Calculations on CdSn5O6 (Pm) with r2SCAN+D3(BJ) yield an average DOS within approximately ±0.4 eV of the Fermi level of 0.087 states/eV per atom. With BEEF-vdW, we obtain for 4Hb-tantalum(IV) sulfide an average DOS within approximately ±0.4 eV of the Fermi level of 0.536 states/eV per atom. With DFT-PBEsol, we obtain for Sr3Au4Al2 (C2/m, monoclinic) an average DOS within approximately ±0.4 eV of the Fermi level of 0.562 states/eV per atom. Calculations on a neutral Ti-site vacancy (3-fold site) in Ti3Ta2Al2C3 (R-3m, rhombohedral) (40-site supercell) with DFT (r2SCAN) yield an average DOS within approximately ±0.4 eV of the Fermi level of 0.392 states/eV per atom. With hybrid DFT (HSE06), we obtain for a neutral O-site vacancy (site 2 of 2) in La2RuIrP2O2 (P-4m2, tetragonal) (32-site supercell) an average DOS within approximately ±0.4 eV of the Fermi level of 0.203 states/eV per atom. Calculations on a Ga atom occupying an In lattice site in Mg3Pd4In2 (P-3m1, trigonal) (substitution level 1/8) with rMS-RPBEl yield an average DOS within approximately ±0.4 eV of the Fermi level of 0.369 states/eV per atom. Calculations on a Ta atom occupying a Nb lattice site in HfNbCS (P-6m2, hexagonal) (substitution level 1/8) with HISS yield an average DOS within approximately ±0.4 eV of the Fermi level of 0.262 states/eV per atom. With AM05, we obtain for CoMn (Pm-3m, cubic) an average DOS within approximately ±0.4 eV of the Fermi level of 1.008 states/eV per atom, a spin polarisation in the vicinity of the Fermi level of 68.74 % and a highest spin magnetic moment among all atomic sites of 2.649 μB. With DFT (r2SCAN), we obtain for V2CrC2 (Cmc21, orthorhombic) an average DOS within approximately ±0.4 eV of the Fermi level of 0.631 states/eV per atom and an enthalpy of mixing ΔH_mix from the Cmcm end members Cr3C2 and V3C2 of 10.43 meV/atom. With r2SCAN+SOC, we obtain for a neutral As-on-Cu antisite defect in BaCuAs (P63/mmc, hexagonal) (24-site supercell) an average DOS within approximately ±0.4 eV of the Fermi level of 0.163 states/eV per atom. Calculations on a Zr atom occupying a W lattice site (site 1 of 3) in TaNbW4Mo2 (P-4m2, tetragonal) (12.5% Zr doping) with DFT (r2SCAN) yield an average DOS within approximately ±0.4 eV of the Fermi level of 0.553 states/eV per atom. Calculations on a vanadium atom occupying an In lattice site in Nb3In (Pm-3n, cubic) (25% V doping) with DFT-PBEsol yield an average DOS within approximately ±0.4 eV of the Fermi level of 1.055 states/eV per atom.